At the r2SCAN+rVV10 level, a shorted capacitor of polar (Pca21) Hf0.5Zr0.5O2 (111) between Cu(111) electrodes (6 cation planes thick, ordered alloy, fcc Cu strained to fit the film, abrupt single-domain model, polarization counted from cubic fluorite, planes counted from the interface that the polarization points away from) (remark: not checked against measurements; the electrode is strained by up to 5.7%) shows a polar cation–anion offset (out of plane, cation plane no. 1) of 0.14 Å, a polar cation–anion offset (out of plane, cation plane no. 2) of 0.16 Å, a polar cation–anion offset (out of plane, cation plane no. 3) of 0.16 Å, a polar cation–anion offset (out of plane, cation plane no. 4) of 0.16 Å, a polar cation–anion offset (out of plane, cation plane no. 5) of 0.16 Å and a polar cation–anion offset (out of plane, cation plane no. 6) of 0.21 Å.

According to r2SCAN+rVV10, a shorted capacitor of (0001)-oriented wurtzite-type Al0.67Sc0.33N with (001)-oriented, NbO2-terminated SrNbO3 electrodes (8 cation planes thick, ordered alloy with zigzag chains of the rarer cation, cubic perovskite SrNbO3 strained to fit the film, abrupt single-domain model, polarity named as it started, planes counted from the interface that the polarization points away from) (remark: not checked against measurements; the film didn't stay uniform, so its phase and any polarization are only the starting ones) has a polar cation–anion offset (out of plane, cation plane no. 1) of 0.42 Å, a polar cation–anion offset (out of plane, cation plane no. 2) of 0.44 Å, a polar cation–anion offset (out of plane, cation plane no. 3) of 0.44 Å, a polar cation–anion offset (out of plane, cation plane no. 4) of 0.43 Å, a polar cation–anion offset (out of plane, cation plane no. 5) of 0.43 Å and a polar cation–anion offset (out of plane, cation plane no. 6) of 0.44 Å.